Simulation summary

Task: estimate the vdW-DF2 result for cubic V$_{3}$Si.
Answer: DOS near E$_{F}$ (about ±0.2 eV) 1.653 states/eV per atom

Task: estimate the r2SCAN meta-GGA result for CaSnS3 in Cmcm (on the lattice of SrSnS3).
Answer: theoretical VBM–CBM gap 0.7 eV
Measurements on CaSnS3 (orthorhombic, Pnma) find a band gap of 1.72 eV (film).

Task: estimate the r2SCAN+D3(BJ) result for Ga$_{6}$TeSe$_{2}$S$_{3}$ in P3m1 (+1.5% uniaxial strain along [1-100]).
Answer: E$_{strain}$ 1.527 meV per atom and applied uniaxial stress (σ > 0 for tension) 1.481 GPa

Task: estimate the r2SCAN meta-GGA result for V$_{2}$AlC MAX phase in P6$_{3}$/mmc (-1.6% biaxial strain in the (11-20) plane).
Answer: DOS near E$_{F}$ (about ±0.2 eV) 0.522 states/eV per atom, E$_{strain}$ 7.737 meV per atom and mean in-plane stress (negative in compression) -6.574 GPa

Task: estimate the HSE06 hybrid DFT result for SnSi4CGe4 in I-4m2 (+6.75% shear strain between [110] and [001]).
Answer: DOS near E$_{F}$ (about ±0.2 eV) 0.068 states/eV per atom

Task: estimate the EAM (force field) result for Co$_{3}$PtPdNi$_{7}$ intermetallic in Fmmm.
Answer: Hill-averaged shear modulus G$_{H}$ 67.91 GPa, Hill-averaged Young's modulus 181.7 GPa, Poisson's ratio (Hill) 0.338, aggregate compressional wave velocity V$_{P}$ 5.091 km/s, S-wave velocity of the polycrystalline material 2.521 km/s and elastic Debye temperature θ$_{D}$ 373.1 K

Task: estimate the PET-MAD-S 1.6 (machine-learned potential) result for Sr$_{2}$Zn$_{4}$Ga$_{3}$Sn intermetallic in P-4m2 (remark: without LO-TO splitting).
Answer: highest-frequency Γ mode without LO–TO splitting 205 cm-1

Task: estimate the r2SCAN meta-GGA result for Ga$_{7}$P$_{2}$As$_{3}$Sb$_{2}$ in Cm (at 1 GPa).
Answer: lattice parameter along the a axis 28.87 angstrom, unit-cell parameter b 4.040 angstrom, lattice constant c 5.699 angstrom, volumetric mass density 5.190 g/cm^3, ⟨d$_{NN}$⟩ 2.431 angstrom and distance from arsenic to the closest atom in its first coordination shell 2.441 angstrom